Cs2PdS2 (Cmc21), (100) surface, 7.4 Å film
functional: r2SCAN+D3(BJ)
electron affinity χ: 1.64 eV

La2AgAl7 (P4mm, tetragonal), Zn-on-Al substitution (site 4 of 5), 1 out of 28
functional: PBEsol
substitution energy E_sub: -0.18 eV

CaMg6Gd (P-6m2, hexagonal)
functional: PBEsol
density of electronic states g(E) within roughly 0.4 eV on either side of the Fermi level: 1.055 states/eV per atom
spin polarization near EF: -34.24 %
largest local spin magnetic moment μ_spin: 7.247 μB

Ti2AgAl3 (Cmmm, orthorhombic), (010) slab, d_slab = 18.6 Å
functional: HSE06
remark: doubtful: it includes the strain energy of another functional's geometry
surface energy: 2.04 J m-2